Co<sub>2</sub>PtAl<sub>3</sub> (space group P4/mmm) / PBEsol+SOC / computed band gap E<sub>g</sub> 0.00 eV
PtCu<sub>5</sub> (space group P2/m) / SevenNet-l3i5 (machine-learned potential) / average volume per atom 12.5 Å3/atom
Cd<sub>2</sub>Zn<sub>2</sub>Se<sub>3</sub>Te (space group C2) / r2SCAN meta-GGA / average volume per atom 27.0 Å3/atom
RbCl<sub>2</sub>F (space group P4/mmm), +1% uniaxial strain along [100] / vdW-DF-C09 / strain-induced change in total energy 0.226 meV atom⁻¹ / uniaxial stress (+ tensile, − compressive) 0.290 GPa
TaIr<sub>3</sub>Al<sub>2</sub> (space group P4/mmm) / r2SCAN meta-GGA / average volume per atom 14.2 Å3/atom
Mn<sub>2</sub>IrSn (space group F-43m) / HSE06 hybrid DFT (remark: not the ground state) / computed band gap E<sub>g</sub> 0.00 eV
Sr<sub>2</sub>SeI<sub>2</sub> (space group P-3m1) / vdW-DF2 (remark: without LO-TO splitting) / ω<sub>max</sub>(Γ) 155 cm-1
Sn<sub>2</sub>Ge<sub>7</sub>Si<sub>3</sub> (space group P3m1), +3% shear strain between [1-100] and [11-20] / SG4 / min. optical phonon freq. at Γ (imag. as negative) 31.15 cm-1
ScIn<sub>2</sub>Al (space group P4/mmm) / r2SCAN meta-GGA / crystallographic density D<sub>x</sub> 6.050 g/cc / mean distance to the closest neighbouring atom 3.076 angstrom / a 4.351 angstrom / lattice parameter c 4.373 angstrom / average distance from the Sc site to its 12 nearest neighbors 3.082 angstrom
Pt<sub>3</sub>TeS<sub>5</sub> (space group Cm), -1.5% uniaxial strain along [010] / r2SCAN+D3(BJ) / strain-induced change in total energy 1.924 meV atom⁻¹ / uniaxial stress (+ tensile, − compressive) -2.109 GPa
CaV<sub>2</sub>O<sub>6</sub> (space group C2/m), -1.5% biaxial strain in the (001) plane / r2SCAN+D3(BJ)-ATM / ⟨ε<sub>∞</sub>⟩ 3.796 / direction-averaged n(0) 1.948
pyrite-type GeN<sub>2</sub> / DFT (PBEsol) (remark: without LO-TO splitting) / ω<sub>max</sub>(Γ) 993 cm-1